DFT results

crystal, space group, method, net magnetic moment [μB/atom]
Sn5B2O13, "P2, No. 3", r²SCAN, 0.0
Zn2SiO4, R-3, r²SCAN, 0.0
Li3CoN2, "Ibam, No. 72", r²SCAN, 0.0
LaY2Al3O9, Pnma, r²SCAN, 0.0